Calculated properties

## InCs2Sb (space group P21/m, monoclinic)
DFT (r2SCAN) results
calculated Eg: 0.52 eV

## Bi2FeZr6 (space group P-62m, hexagonal)
hybrid DFT (HSE06) results
calculated Eg: 0.00 eV